DFT results

| Formula | Symmetry | Method | Remark | Formation enthalpy [eV per atom] |
|---|---|---|---|---|
| YTiHfIr₂ | No. 119 | DFT-LDA | doubtful: it includes the strain energy of another functional's geometry | -0.73 |
| HfPtSe₂Te₂ | No. 6 | r²SCAN+D3(BJ) | - | -0.76 |
| NaAgPbSnCl₆ | No. 146 | GGA-PBEsol | - | -1.12 |
| RbBaAs | P63/mmc | r²SCAN | - | -0.97 |
| In2Ga3AlAs6 | P3m1 | GGA-PBEsol | - | -0.26 |
| AuCuGa₂TeSe₃ | No. 8 | r²SCAN | - | -0.40 |
| CoCu2Al3 | C2/m | MS-B86bl | doubtful: it includes the strain energy of another functional's geometry | -0.36 |
| Sr₂Ag₂NiO₂Se₂ | No. 139 | r²SCAN | doubtful | -1.49 |